DFT results

chd adsorbed on Ru(0001) precovered with 2.5 acac per nm² (1.59 nm² cell, acac: acetylacetonate, chd: 1,3-cyclohexadiene) was studied in r2SCAN+rVV10//rev-vdW-DF2 (remark: the same calculation in rev-vdW-DF2 missed its lab check on clean surfaces; the clean surface's cell may differ in width), where its change in adsorption energy relative to the clean surface (positive = weaker binding) equals 1.33 eV.

Within rev-vdW-DF2, C₂H₅ on C₆H₆/Mo(110) at a precoverage of 1.7 C₆H₆/nm² (slab cell with a surface area of 1.75 nm²) (remark: this method missed its lab check on clean surfaces; the clean surface's cell may differ in width) is found to have a change in adsorption energy relative to the clean surface (positive = weaker binding) of 0.16 eV.

Co(acac)3 adsorbed on Si-terminated CoSi2(111) precovered with 2.0 N(CH3)2 per nm² (1.49 nm² cell, acac: acetylacetonate) was studied in RPBE//rev-vdW-DF2 (remark: the same calculation in rev-vdW-DF2 missed its lab check on clean surfaces; it binds differently on the clean surface), where its change in adsorption energy relative to the clean surface (positive = weaker binding) equals -0.99 eV.

Rh(EtCp)(cod) adsorbed on Rh(211) precovered with 11.2 H per nm² (1.78 nm² cell, cod: 1,5-cyclooctadiene) was studied in optB88-vdW//rev-vdW-DF2 (remark: the same calculation in rev-vdW-DF2 missed its lab check on clean surfaces; an adsorbate's ring lies on the surface, and has nearly left its metal; an adsorbed state may be short-lived), where its change in adsorption energy relative to the clean surface (positive = weaker binding) equals 0.90 eV.

SiH2I adsorbed on Si-terminated tetragonal MoSi2(112) precovered with 2.4 (CH3)3CN per nm² (1.65 nm² cell) was studied in rev-vdW-DF2 (remark: this method missed its lab check on clean surfaces; the clean surface's cell may differ in width), where its change in adsorption energy relative to the clean surface (positive = weaker binding) equals 0.35 eV.

IrF₆ on CH₃/Ir(211) at a precoverage of 6.4 CH₃/nm² (slab cell with a surface area of 1.09 nm²) was studied in optB88-vdW//rev-vdW-DF2 (remark: the same calculation in rev-vdW-DF2 missed its lab check on clean surfaces; an adsorbed state may be short-lived; it binds differently on the clean surface), where its change in adsorption energy relative to the clean surface (positive = weaker binding) equals 0.35 eV.

Within optB88-vdW//rev-vdW-DF2, Ti(CH₃)Cl₃ adsorbed on the Al-terminated Al₃Ti(110) surface pre-covered by 17.1 H nm⁻² (slab cell with a surface area of 1.4 nm²) (remark: the same calculation in rev-vdW-DF2 missed its lab check on clean surfaces; the search may have missed a lower arrangement of the layer; it binds differently on the clean surface) is found to have a change in adsorption energy relative to the clean surface (positive = weaker binding) of 1.09 eV.